Q: What does rigid-ion Morse (force field) give for the (110) surface of TiSiO4 (I41md) (8.8 Å film)?
A: The surface formation energy is 1.5 J/m^2.